First-principles data

Na2BaSiSe4 (space group I-42m) by PET-OMAD-S+D3(BJ) (machine-learned potential) → elastic stiffness constant C$_{11}$ 66.63 GPa, elastic stiffness constant C$_{12}$ 22.72 GPa, elastic stiffness constant C$_{13}$ 18.64 GPa, elastic stiffness constant C$_{33}$ 48.99 GPa, elastic stiffness constant C$_{44}$ 11.35 GPa
ordered Cs$_{0.25}$Rb$_{0.75}$HPo (space group Imm2, orthorhombic) by PBEsol → electronic DOS in a window of about ±0.4 eV centered on the Fermi energy 0.430 states/eV per atom, energy of mixing ΔE$_{mix}$ (reference states: RbHPo and CsHPo, both in space group Amm2) 2.130 meV atom⁻¹